Calculated properties

ordered Ga0.75Al0.25N (P3m1), biaxial ε∥ = +2.4%, (0001) plane by vdW-DF3-opt2 → E_strain 16.17 meV per atom, mean in-plane stress σ∥ (positive = tensile) 9.288 GPa
AgCu5 (P4/mmm), under an applied pressure of 5 GPa by BEEF-vdW → density of states within about 0.2 eV of the Fermi energy 0.301 states/eV per atom
BaPtCu (P-6m2) by PET-MAD-S 1.6 (machine-learned potential) → cell volume per atom 24.3 Å³ per atom
Pd3AgCu2 (P4/mmm) by SG4 → E_form -0.07 eV/atom
RbNaMgSe2 (I-4m2), fixed RbNaCdSe2 cell by HSE06+BSE → 589 nm refractive index with excitonic contributions included 2.408
CsNa2Bi (Pmmn) by r2SCAN → cell volume per atom 41.2 Å³ per atom
platinum(II) sulfide (PtS) (P42/mmc), under an applied pressure of 3 GPa by EV93 → theoretical Eg (direct) 0.641 eV [experimental value: PtS (P42/mmc) at ambient pressure: optical gap = 0.8 eV (298 K)]
MoCu3 (Pmmn) by SevenNet-0 (machine-learned potential) (remark: without LO-TO splitting) → ω_max(Γ) 244 cm⁻¹
Pb3Ge2SeTe4 (R3m), fixed Pb3Sn2SeTe4 cell by PBEsol → average nearest-neighbor distance 3.048 Å, average nearest-neighbor distance at the 6-coordinate Ge site 3.067 Å
Sr3Ca5Ru2N8 (P1) by SevenNet-0 (machine-learned potential) → cell volume per atom 17.0 Å³ per atom
InB3N2Sb2 (P-4m2) by HSE06 → density of states within about 0.2 eV of the Fermi energy 0.042 states/eV per atom
MgCdZn2Se2S2 (C2), biaxial ε∥ = -2.25%, (001) plane by MACE-MPA-0 (machine-learned potential) (remark: without LO-TO splitting) → ω_max(Γ) 333 cm⁻¹
CuInSe2 (R3m) by PET-OMAD-S (machine-learned potential) → E_form -0.36 eV/atom [experimental value: CuInSe2 (I-42d): formation enthalpy = -200 kJ/mol, or -0.52 eV/atom]
TaNb3Ni2 (Fmm2) by MACE-MPA-0 (machine-learned potential) → transverse sound velocity vt of the polycrystalline aggregate 2.282 km s⁻¹, Debye temperature (elastic) 304.9 K
CsMgSbBr6 (P312), at 6 GPa by r2SCAN (remark: without LO-TO splitting) → ω_max(Γ) 293 cm⁻¹
AlB2-type ScB2 (P6/mmm) by LDA → density of states within about 0.2 eV of the Fermi energy 0.310 states/eV per atom, average Fermi velocity 5.979 10⁵ m/s